Calculated properties

According to rev-vdW-DF2, Al(CH₃) adlayer on the Mo(110) surface (1.12 nm² cell) has a work function (0.9 per nm²) of 4.76 eV, a mean Bader charge per adsorbate (0.9 per nm²) of 0.49 e, a work function (3.6 per nm²) of 4.73 eV, a mean Bader charge per adsorbate (3.6 per nm²) of 0.48 e, a work function (7.1 per nm²) of 4.71 eV and a mean Bader charge per adsorbate (7.1 per nm²) of 0.45 e.

At the rev-vdW-DF2 level, loss of one H atom from adsorbed SiH₃Br to the surface, forming SiH₂Br* and H*, on Si-terminated WSi₂(112) in the tetragonal phase (remark: this method missed its lab check) shows an activation barrier from the adsorbed reactant of 0.44 eV and an energy of the transition state relative to the gas-phase reactant of 0.04 eV.